Calculated properties

At the r2SCAN with semicore states level, an O atom (bonded to 1 In and 2 Ga at 1.85 to 2.18 Å) in amorphous In-Ga oxide (In:Ga = 1:2) (defect-free, quenched sample 6) (remark: such values missed their lab check; a learned potential made the glass) shows an oxygen-17 quadrupolar coupling C_Q of 4.29 MHz.
According to r2SCAN, an O atom (bonded to 2 In and 1 Ga; 2.80 Å from the defect) at an O vacancy holding one H (charge +1; as H on metal; the missing O was bonded to 2 In and 1 Ga; nearest metals Ga at 1.9 Å, In at 2.3 Å, In at 2.6 Å, In at 3.2 Å and In at 3.4 Å) in amorphous In-Ga oxide (In:Ga = 2:1) (remark: such values missed their lab check; a learned potential made the glass) has an oxygen-17 quadrupolar coupling C_Q of 6.43 MHz and a quadrupole asymmetry parameter η of 0.13.
According to HSE06 on r2SCAN geometries, an O atom (neighbours Ga at 1.86 Å (which has 4 O), In at 2.23 Å (5 O), In at 2.26 Å (6 O), In at 2.59 Å (6 O); 2.4 Å from the defect) at an O vacancy (charge +2; the missing O was bonded to 3 In and 1 Ga; nearest metals In at 1.9 Å, In at 2.2 Å, Ga at 2.4 Å, In at 2.6 Å and In at 3.3 Å) in indium gallium oxide (amorphous, 3 In per 1 Ga) (remark: such values missed their lab check; a learned potential made the glass; the sign means little, as η is near 1) has an oxygen-17 quadrupolar coupling C_Q of 3.35 MHz and a quadrupole asymmetry parameter η of 0.82.
At the LAK on r2SCAN geometries level, an O atom (bonded to 4 Zn; 3.06 Å from the defect) (the higher in coupling of 2 such) at an O vacancy holding one H (charge -1; as H on metal; the missing O was bonded to 2 In and 2 Zn; nearest metals Zn at 1.8 Å, Zn at 2.0 Å, In at 2.3 Å, In at 2.7 Å and Zn at 3.4 Å) in amorphous In-Zn oxide (In:Zn = 1:5) (remark: such values missed their lab check; a learned potential made the glass; it may ionize in a larger cell; metals trap two of the electrons, and in HSE06 such forms are almost never as stable as charge +1) shows an oxygen-17 quadrupolar coupling C_Q of -0.70 MHz.
According to r2SCAN, an O atom (of a hydroxyl; neighbours Ga at 1.91 Å (which has 3 O), Zn at 1.98 Å (4 O); H at 0.966 Å; 0.97 Å from the defect) at interstitial H (charge -1; as a hydroxyl; nearest metals Zn at 2.3 Å, Ga at 2.5 Å, Ga at 3.1 Å, Zn at 3.4 Å and Ga at 3.4 Å) in gallium zinc oxide (amorphous, 2 Ga per 1 Zn) (remark: such values missed their lab check; a learned potential made the glass; metals trap two of the electrons; the sign means little, as η is near 1) has an oxygen-17 quadrupolar coupling C_Q of -6.71 MHz and a quadrupole asymmetry parameter η of 0.99.
According to LAK on r2SCAN geometries, an O atom (bonded to 2 Ga and 1 Zn at 1.83 to 1.98 Å) in a-In–Ga–Zn–O with cation ratio In:Ga:Zn = 2:3:1 (undefected host, quenched structure no. 5) (remark: such values missed their lab check; a learned potential made the glass) has an oxygen-17 quadrupolar coupling C_Q of 5.65 MHz.
At the LAK on r2SCAN geometries level, an O atom (bonded to 2 In and 2 Zn; 3.29 Å from the defect) at an O vacancy (charge 0; the missing O was bonded to 1 In and 3 Zn; nearest metals Zn at 1.9 Å, In at 2.2 Å, Zn at 2.3 Å, Zn at 2.3 Å and In at 3.3 Å) in indium zinc oxide (amorphous, 2 In per 1 Zn) (remark: such values missed their lab check; a learned potential made the glass; includes a lasting rearrangement of the glass) shows an oxygen-17 quadrupolar coupling C_Q of 1.49 MHz.
According to r2SCAN with semicore states, an O atom (bonded to 1 In and 2 Ga at 1.83 to 2.16 Å) in indium gallium oxide (amorphous, 1 In per 1 Ga) (undefected host, quenched structure no. 8) (remark: such values missed their lab check; a learned potential made the glass) has an oxygen-17 quadrupolar coupling C_Q of 5.20 MHz.